Computed values

With optB88-vdW//rev-vdW-DF2, we obtain for the reaction RuCp2* → Ru(Cp)* + (Cp)* on Ru(0001) (remark: this method puts whole depositions too far uphill) a reaction energy for separately adsorbed reactants and products of -2.32 eV.
With r2SCAN, we obtain for the 9 O atoms (those within 4 Å of the defect) at an O vacancy (charge +2; the missing O was bonded to 2 In and 1 Zn; nearest metals In at 2.5 Å, Zn at 2.6 Å, In at 2.7 Å, Ga at 3.3 Å and Ga at 3.6 Å) in amorphous InGaZnO4 with a low mass density of 4.75 g cm⁻³ (remark: not checked against measurements; a learned potential made the glass; the structure isn't a minimum in HSE06; includes a lasting rearrangement of the glass; without the cell's charged background, about 0.2 eV higher per unit of positive charge) an initial-state contribution to the mean oxygen 1s binding-energy shift from the same atoms in the absence of the defect of 0.19 eV.